First-principles data

SiH3N(CH3)2* → SiH2N(CH3)2* + H* on F-precovered, Si-terminated Mo3Si(110) (14.8 F/nm²), simulation cell of 1.35 nm² in the surface plane by optB88-vdW//rev-vdW-DF2 (remark: the same calculation in rev-vdW-DF2 missed its lab check on clean surfaces' barriers; the surface itself rearranges; counts from the reactant's rearranged layer; the top may be too high, as its layer is in a higher form than the reactant's; may include a further rebuilding of the surface; the saddle is mainly another motion than the bond's breaking; it binds differently on the clean surface) → transition-state destabilization relative to the clean surface, both energies referenced to the gas (positive = less stable) 2.20 eV
W (Im-3m, #229), ordered alloy formed by replacing 1 out of every 16 W atoms with La, W15La cell in Pm-3m, no net charge, uniaxial-stress tension in [100], other stress components zero by RPBE (remark: not checked against measurements; earlier instabilities weren't tested) → ideal tensile strength (first maximum of the true stress) 21.4 GPa, engineering strain at the peak of the tensile stress–strain curve 11.1 %, Δσ_ideal/σ_ideal(pure host) -22.0 %
bare GaN(10-10), recoil ejection of Ga from the surface, kick along the outward normal to the Ga atom, which has 3 Ga-N bonds to the surface and lies 0.26 Å below the highest atom, 0.99 nm² cell at 0 K, one trajectory after a recoil of 10.3 eV by r²SCAN molecular dynamics → force on Ga at 9.87 fs (positive back toward the surface) 3.68 eV/Å, force on Ga at 21.14 fs (positive back toward the surface) 3.77 eV/Å, force on Ga at 34.19 fs (positive back toward the surface) 1.88 eV/Å, force on Ga at 46.35 fs (positive back toward the surface) 1.85 eV/Å, force on Ga at 62.44 fs (positive back toward the surface) 1.84 eV/Å, force on Ga at 79.28 fs (positive back toward the surface) 1.52 eV/Å
pristine (10-10)-oriented slab of wurtzite-phase ZnO, surface Zn atom (bonded to 2 O, and to 2 F of the adsorbate; 0.1 Å below the adsorbate-free surface's top heavy atom) beside reacted MoF6 (split into F5MoO (with O from the slab, on Zn) and F (on Zn)), adsorbate coverage of 0.75 per nm² by r²SCAN ΔSCF on r²SCAN+rVV10 geometries (remark: its lab check passed, but had no case like this; its calibration, in a metal, may not carry over; other products may be lower) → Zn 2p3/2 core-level binding energy (CLBE, from the surface's pre-adsorption vacuum level, aligned to one measured peak) 1027.05 eV
C (Fd-3m), Ag on C's site, charge +1, spin 1, about C3v symmetry, nucleus: C with 4 C at 1.51 to 1.56 Å and 1 Ag at 2.50 Å, 1.51 Å from the atom with the most spin, mean of 3 alike by HSE06 → principal ¹³C hyperfine coupling constant of smallest magnitude -7.15 MHz, A(¹³C) principal value (second largest in magnitude) -8.63 MHz, ¹³C hyperfine principal value Azz (largest in magnitude) -9.48 MHz, core polarisation term of the ¹³C isotropic HFCC 0.63 MHz
gaseous TiCl2(NEtMe), name: dichloro(ethylmethylamido)titanium by CCSD(T)//ωB97X-D3(BJ) (remark: not checked against measurements; a large triples correction) → VIE 7.52 eV
W5Si3 (tungsten silicide) (I4/mcm, #140), W5Si3 structure, under uniaxial tensile stress along [001] by r2SCAN → volumetric strain at a tensile strain of 1% 0.5 %, volumetric strain at a tensile strain of 2.5% 1.3 %, volumetric strain at a tensile strain of 5% 2.5 %
Ga-Zn-O in the amorphous phase (Ga:Zn at. ratio 1:1), Ga atom (bonded to 5 O; 3.98 Å from the defect) at an O vacancy (charge 0; the missing O was bonded to 2 Ga and 1 Zn; nearest metals Ga at 1.2 Å, Ga at 1.6 Å, Zn at 2.1 Å, Zn at 2.8 Å and Ga at 3.2 Å) by r2SCAN (remark: such values missed their lab check; a learned potential made the glass) → C_Q(⁷¹Ga) -16.1 MHz, electric-field-gradient (EFG) asymmetry η 0.30
ZB GaAs, vanadium dopant on a Ga site, charge -1, spin 3/2, about C3v symmetry, nucleus: Ga with 4 As at 2.42 to 2.46 Å, 4.15 Å from the atom with the most spin, mean of 3 alike by r²SCAN on HSE06 geometries → local spin population from Voronoi analysis 0.028 electrons
bare Ir(111), band of the Ir-O stretch of O bonded to Ir and Ru (2 modes per cell) at the reacting site after the step RuO4 → RuO3* + O*, 1.0 nm² cell by r²SCAN+rVV10 (remark: not checked against measurements; the product may have lower forms) → integrated IR absorption intensity per cell, polarised along the surface normal 3.7 km/mol
the gas-phase dissociation YEt2(NH2) → YEt(NH2) + C2H5 by CCSD(T)//ωB97X-D3(BJ) (remark: not checked against measurements) → BDE(0 K) 2.77 eV
clean Si0.5Ge0.5(100)-p(2×2) with buckled dimers, O atom (in OH; bonded to H, and to Si and Ge of the surface) of reacted H2O2 (split into OH (on Ge and Si) and OH (on Si)), adsorbate coverage of 0.82 per nm² by PBEsol ΔSCF on r²SCAN+rVV10 geometries (remark: not checked against measurements; one random arrangement of the alloy; other products may be lower) → O 1s core-level shift with respect to O bound to H and another O in gaseous H2O2 -2.93 eV
homogeneous gas-phase protolytic reaction between SiCl(CH3)(OH)2 and H2O producing SiCl(OH)3 and CH4 by transition-state theory with Eckart tunneling on r²SCAN-D4//ωB97X-D3(BJ) (remark: the same calculation in ωB97M-V missed its lab check on rates; a lower saddle may exist) → common logarithm of the high-pressure limiting rate coefficient in cm³ molecule⁻¹ s⁻¹ at 100 °C -34.3, common logarithm of the high-pressure limiting rate coefficient in cm³ molecule⁻¹ s⁻¹ at 200 °C -30.3, common logarithm of the high-pressure limiting rate coefficient in cm³ molecule⁻¹ s⁻¹ at 300 °C -27.7, common logarithm of the high-pressure limiting rate coefficient in cm³ molecule⁻¹ s⁻¹ at 400 °C -25.7
polar orthorhombic HfO2 (space group 29) with cation-site Be at 3.12% and compensating O vacancies on 1.56% of the O sublattice, (111) layer biaxially strained by +2%, one Hf31BeO63 quasirandom cell, no configurational averaging by r²SCAN+rVV10 → mean anion polar displacement (fluorite reference) 0.231 Å
amorphous In-Ga-Zn oxide (In:Ga:Zn = 1:4:1), Zn atom (bonded to 4 O; 3.60 Å from the defect) at an O vacancy holding one H (charge -1; as H on metal; the missing O was bonded to 1 In, 1 Ga and 1 Zn; nearest metals Ga at 1.5 Å, In at 1.8 Å, Zn at 2.3 Å, In at 3.4 Å and Ga at 3.6 Å) by r2SCAN (remark: such values missed their lab check; a learned potential made the glass; metals trap two of the electrons, and in HSE06 such forms are almost never as stable as charge +1) → electric quadrupole interaction constant C_Q(⁶⁷Zn) -26.4 MHz, electric-field-gradient (EFG) asymmetry η 0.83
pristine surface of amorphous InGaZnO4, Co atom (bonded to 5 C and Co; one of 2 alike) of intact adsorbed dicobalt hexacarbonyl tert-butylacetylene, adsorbate coverage of 0.86 per nm² by HSE06 ΔSCF on r²SCAN+rVV10 geometries (remark: not checked against measurements; one small patch, and a learned potential made the glass; less sure for a transition metal in a compound) → core-level Co 2p3/2 binding-energy shift (relative to Co bonded to 5 C and Co in gaseous CCTBA) -0.03 eV
β-Si3N4 (0001) facet functionalized with OH at 6.0/nm² and NH at 6.0/nm², surface N atom (bonded to 2 H and 2 Si; donating 2 H bonds to O; 1.3 Å below the adsorbate-free surface's top heavy atom) beside intact adsorbed BCl3, adsorbate coverage of 0.67 per nm² by r²SCAN+rVV10 (remark: the surface is metastable, as it has a lower form; a bond of the surface opens) → length of the N–H bond 1.04 Å, shortest N–Si bond length 1.81 Å, largest bond length d(N–Si) 1.84 Å, H···O length of the shortest donated hydrogen bond 1.74 Å
gas-phase oxidative addition Ru(CH3)Cp(CO) + CH3CH2I → Ru(C2H5)(CH3)CpI(CO) by ωB97X-D3(BJ) → net charge on the Ru atom in reactant 1 by Hirshfeld partitioning 0.32 e, r(C-I) for the reacting bond of reactant 2 2.13 Å, MBO of the reacting C–I bond in reactant 2 1.03, q(C) (Hirshfeld, reacting atom of reactant 2) -0.08 e
MoI4(ads) on Si-terminated t-MoSi2(112) (Cl precoverage = 8.1 nm⁻²), simulation cell of 1.24 nm² in the surface plane by optB88-vdW//rev-vdW-DF2 (remark: the same calculation in rev-vdW-DF2 missed its lab check on clean surfaces; the surface itself rearranges; it may split as it lands; an adsorbed state may be short-lived; the layer has a lower arrangement that the search missed; may include a further rebuilding of the surface; it binds differently on the clean surface) → ΔE_ads relative to the clean surface (positive = weaker adsorption) 2.61 eV
uncovered Pt(111) surface, reaction Cu(acac)2 → Cu(acac)* + acac* (dissociative adsorption), 1.07 nm² slab cell by r²SCAN+rVV10 (remark: crowded by its periodic images; its electronic state is in doubt; the saddle covers only a later part of the step) → Bader atomic charge Q(Cu) of the reacting atom in the transition-state structure 0.77 e
homogeneous gas-phase protolytic reaction between MoO2(CH3O)Cl and CH3OH producing MoO2(CH3O)2 and HCl by transition-state theory with Eckart tunneling on ωB97M-V//ωB97X-D3(BJ) (remark: this method missed its lab check on rates) → log10 of the per-collision reaction probability at 100 °C in the high-pressure limit -9.2, log10 of the per-collision reaction probability at 200 °C in the high-pressure limit -8.4, log10 of the per-collision reaction probability at 300 °C in the high-pressure limit -7.9, log10 of the per-collision reaction probability at 400 °C in the high-pressure limit -7.5
cubic In2O3, Cd dopant on an In site, 6-coordinate In site, mean In–O bond length 2.19 Å, spin-only moments 1 μB (charge 0) and 0 μB (charge -1) by r2SCAN (remark: such values missed their lab check) → effective harmonic phonon energy of the q = 0 potential energy curve in the 0/-1 configuration coordinate diagram 34 meV, structural relaxation energy of the q = -1 state from the atomic positions of the q = 0 state 0.52 eV, Huang–Rhys factor S for relaxation in charge state -1 from the geometry of charge state 0 11, effective harmonic phonon energy of the q = -1 potential energy curve in the 0/-1 configuration coordinate diagram 37 meV, emission linewidth at 0 K for electron capture by the 0 charge state 0.40 eV
gas-phase dissociative electron attachment e⁻ + MnCp(CO)2(NCMe) → Mn(CO)2(NCMe)⁻ + Cp, NCMe: acetonitrile by B2GP-PLYP-D3(BJ)//ωB97X-D3(BJ) (remark: not checked against measurements; the double hybrid and the other functionals disagree; a ground state's spin is unsure) → thermodynamic threshold energy at 0 K 4.22 eV
Al-substituted m-phase Hf0.25Zr0.75O2 (P21/c) with an Al cation fraction of 12.5% and a compensating O-vacancy fraction of 3.12%, no applied stress, one SQS realization with cell contents Zr21Hf7Al4O62 by HSE06 (remark: not checked against measurements) → calculated band gap Eg (counting any defect levels) 5.30 eV